With r²SCAN, we obtain for the (10-11) surface of Y10NiAl3 (space group P63/mmc) (ending in Y over Y and 2 Al) a work function of 3.01 eV.
With r²SCAN, we obtain for the (010) surface of Co2C (space group Pnnm) (ending in Co over C) a work function of 4.14 eV.
Calculations on the (001) surface of Ga₁₀ZnLa₂ (space group No. 139) (outermost layer half a layer of La, subsurface Ga) with r²SCAN yield a work function of 3.25 eV.
Calculations on the (011) surface of La2YRhAl3Si2 (space group Amm2) (ending in half a plane of Al over LaRhAl) with r²SCAN yield a work function of 3.49 eV.
Calculations on the (001) surface of Mo₅Ta (space group No. 12) (outermost layer Mo, subsurface Mo and Ta) with r²SCAN yield a work function of 3.82 eV.
Calculations on the (10-1) surface of Cu2ZnGeTe3S (space group Cm) (ending in Ge over Cu2Zn) with r2SCAN+rVV10 yield a work function of 4.44 eV.
With r²SCAN, we obtain for the (110) surface of Ta2P (space group Pnnm) (ending in Ta over Ta and P) a work function of 3.80 eV.
With r²SCAN, we obtain for the (100) surface of CaPtSi (space group Pnma) (ending in Ca over Si) a work function of 2.34 eV.
With r²SCAN, we obtain for the (110) surface of AlNd₂Ge₆ (space group No. 12) (outermost layer Ge, subsurface Nd) a work function of 3.75 eV.
Calculations on the (101) surface of PtNi₃Y₄ (space group No. 6) (outermost layer Y, subsurface Y, Ni and Pt) with r²SCAN yield a work function of 2.64 eV.
With r²SCAN, we obtain for the (100) surface of CoMnY₂Si₂C (space group No. 8) (outermost layer Si, subsurface Co) a work function of 4.75 eV.
Calculations on the (10-10) surface of Sn₄Rh (space group No. 152) (outermost layer Sn, subsurface Rh) with r²SCAN yield a work function of 4.31 eV.